Simulation summary

Task: estimate the r2SCAN on r2SCAN+rVV10 geometries result for a C atom (bonded to 3 H and Si; one of 3 alike) of intact adsorbed SiHMe3 on fluorinated monoclinic HfO2(-111), with 18.3 F per nm² (coverage 0.76 per nm²) (remark: the surface is metastable, as it has a lower form; a bond of the surface opens).
Answer: Bader atomic charge q(C) in the electronic ground state -0.81 e, final-state Bader charge of C, including the core-hole charge -1.42 e and Bader electrons gained by the adsorbate upon core-hole creation (overestimates the charge transfer) 0.08

Q: What does HSE06 give for a cobalt interstitial in wurtzite AlN [P6_3mc, No. 186] (q = +1, 2 unpaired spins)?
A: The nearest-neighbor Co–N distance (3 N atoms) is 2.07 Å, the force constant k of the Co–N stretch (3 nearest N atoms) is 7.4 eV/Å², the nearest-neighbor Co–Al distance (3 Al atoms) is 2.20 Å, the force constant k of the Co–Al stretch (3 nearest Al atoms) is 9.5 eV/Å², the cobalt–nitrogen separation for the 4th to 6th closest neighbouring nitrogen atoms is 2.33 Å and the bond-stretching force constant k between Co and its 4th through 6th closest N atoms is 1.0 eV/Å².

Q: What does r2SCAN give for an O atom (bonded to 3 Ga; 2.81 Å from the defect) at an O vacancy holding one H (charge -1; as H on metal; the missing O was bonded to 3 Ga; nearest metals Ga at 1.9 Å, Ga at 1.9 Å, Ga at 2.0 Å, Ga at 2.6 Å and Ga at 3.2 Å) in Ga2O3 in the amorphous state (remark: not checked against measurements; a learned potential made the glass; metals trap two of the electrons; without the cell's charged background, about 0.2 eV higher per unit of positive charge; with the core hole its sign may differ)?
A: The initial-state oxygen 1s core-electron binding energy minus its mean value in the film without defects is 0.11 eV and the O 1s BE shift (initial state only, same atom, defective minus pristine) is -0.40 eV.

Q: What does PBEsol give for an isolated Sb atom adsorbed at the B-type ledge of Ag(111) (triangular microfacet geometry)?
A: The E_step − E_terrace (adatom at the lower step edge) is -0.657 eV.

Task: estimate the r2SCAN result for an O vacancy with added H near the interface of monoclinic HfO2(001) on amorphous SiO2 (2.5 Å into the monoclinic HfO2 from interface 1) (remark: one site in one model; a nearby site is lower; a lower state of another sort isn't counted; not checked against measurements).
Answer: passivation reaction energy (negative if exothermic) exchanging atoms with H2 molecules (Fermi level at mid-gap of monoclinic HfO2) -0.86 eV

Task: estimate the optB88-vdW//rev-vdW-DF2 result for the reaction Ru(cod)(CO)3* → Ru(CO)3* + cod* on Ru(0001) precovered with 10.1 H per nm² (1.59 nm² cell, cod: 1,5-cyclooctadiene) (remark: the same calculation in rev-vdW-DF2 missed its lab check on clean surfaces' barriers; the search may have missed a lower arrangement of the layer; only an estimate, as no saddle converged).
Answer: energy of the activated complex relative to the reactant in the gas phase -0.73 eV and transition-state destabilisation relative to the clean surface, both energies referenced to the gas (positive = less stable) 0.99 eV

Task: estimate the ωB97M-V/SMD//B3LYP-D4 result for HCl + Ge(OH)(GeH3)2(OGeH3) → GeH3(OH) + GeCl(OH)(GeH3)2 (in water) (1 M in pure H2O, no dissociation, no explicit solvent waters) (remark: checked against only a few measurements).
Answer: G(products) − G(reactants) at 25 °C -53.4 kJ/mol and electronic energy of reaction -52.3 kJ/mol

Task: estimate the PBE0-D3(BJ)/SMD//B3LYP-D4 result for the aqueous-phase H2O2 oxidation of the SiH(SiH3)2-SiH3 cluster model of Si at its Si-Si bond (+1 explicit H2O, [etchant] = 1 M, multi-step oxidation mechanism) (remark: this method missed its lab check).
Answer: Gibbs free energy of the reactant complex relative to the separated reactants at 25 °C 27.7 kJ/mol, free energy of the Si–O bond-forming transition state TS1 relative to the isolated reactants at 25 °C 142.1 kJ/mol, Gibbs free energy of the intermediate (bond intact) relative to the separated reactants at 25 °C 134.1 kJ/mol, Gibbs free energy of TS2 (Si–O bond formation, Si–Si and O–O bond cleavage) relative to the separated reactants at 25 °C 132.1 kJ/mol and free energy of the product complex with respect to the isolated reactants at 25 °C -432.0 kJ/mol

Task: estimate the PBEsol result for the band of the symmetric C-H stretch of CH2 bonded to C and O (one mode per cell) at the reacting site after the step O-H* + SiMe3(OEt) → O-SiMe2(OEt)* + CH4 on Q³ α-cristobalite SiO2(101) surface (4.9 SiOH nm⁻²) (1.6 nm² surface cell) (remark: such values missed their lab check in r2SCAN+rVV10; the product may have lower forms).
Answer: harmonic vibrational frequency 2923 cm⁻¹

Task: estimate the LAK on r2SCAN geometries result for a Zn atom (bonded to 4 O; 3.27 Å from the defect) at an O vacancy holding one H (charge -1; as H on metal; the missing O was bonded to 2 In and 1 Zn; nearest metals In at 1.8 Å, In at 1.9 Å, Zn at 2.2 Å, Ga at 3.3 Å and Zn at 3.5 Å) in a-InGaZnO4 model prepared by cooling at 3 K/ps (remark: such values missed their lab check; a learned potential made the glass; it may ionize in a larger cell; metals trap two of the electrons, and in HSE06 such forms are almost never as stable as charge +1).
Answer: C_Q(⁶⁷Zn) 28.7 MHz

Task: estimate the r2SCAN result for an O atom (bonded to 2 In and 2 Zn; 2.90 Å from the defect) at an O vacancy holding one H (charge +1; as H on metal; the missing O was bonded to 4 Zn; nearest metals Zn at 1.9 Å, Zn at 1.9 Å, Zn at 2.1 Å, Zn at 2.6 Å and Zn at 3.2 Å) in a-InZnO (In:Zn = 1:5) (remark: not checked against measurements; a learned potential made the glass; without the cell's charged background, about 0.2 eV higher per unit of positive charge; with the core hole its sign may differ).
Answer: initial-state oxygen 1s core-electron binding energy minus its mean value in the film without defects 0.36 eV and O 1s BE shift (initial state only, same atom, defective minus pristine) 0.17 eV

Q: What does HSE06 give for a chromium interstitial in cubic Dy2O3 (chemical potentials referenced to the elemental phases) (remark: a lower state may be missing; a hybrid suits this metal reservoir poorly; the guest's 4f shell is frozen; not checked against measurements)?
A: The E_form at the VBM (q = 0) is 4.98 eV.

Task: estimate the B3LYP-D4/C-PCM result for the second transition state in the aqueous cleavage of the Hf-O bond of Hf(OH)3-OHf(OH)3 (a cluster model of HfO2) by HF (2 further explicit waters, etchant at 1 mol/L, a path on which the metal first binds the new group; at this point: Hf-O breaks).
Answer: r(Hf–O_leaving) 3.401 Å and abs(ν_imag) 112 cm⁻¹

Task: estimate the HISS result for O vacancy with added H near the amorphous ZrO2/amorphous SiO2 interface (at a depth of 0.3 Å in amorphous ZrO2 from interface 1) (remark: one site in one model; a lower structure may be missing; the passivant doesn't stay bonded at the defect; includes a wider rearrangement of the stack; not checked against measurements).
Answer: hydrogen binding energy (positive when bound, relative to the free atom) for a charge-conserving reaction at q = +2 0.78 eV, hydrogen binding energy (positive when bound, relative to the free atom) for E_F at the top of the valence band of amorphous ZrO2 6.01 eV and binding energy of H relative to a free H atom (positive if bound), Fermi level at midgap of amorphous ZrO2 3.08 eV

Task: estimate the LAK on r2SCAN geometries result for an In atom (bonded to 5 O; 2.58 Å from the defect) at an O vacancy holding one H (charge -1; as H on metal; the missing O was bonded to 3 In and 1 Ga; nearest metals Ga at 1.6 Å, In at 1.8 Å, In at 2.3 Å, In at 2.7 Å and In at 3.4 Å) in amorphous 3:1:1 indium-gallium-zinc oxide (remark: such values missed their lab check, which had only other elements; a learned potential made the glass; metals trap two of the electrons, and in HSE06 such forms are almost never as stable as charge +1).
Answer: ¹¹⁵In NMR quadrupolar coupling parameter C_Q -107 MHz

Task: estimate the r2SCAN+rVV10 result for a neutral Te atom on Si's site in H-covered Si(111) (1.15 nm² cell) (remark: includes a rearrangement of the surface).
Answer: mean Te–host bond length with Te one atomic layer below the topmost layer 2.63 Å and average bond distance ⟨r⟩ to the surrounding host atoms for Te in the third atomic plane 2.61 Å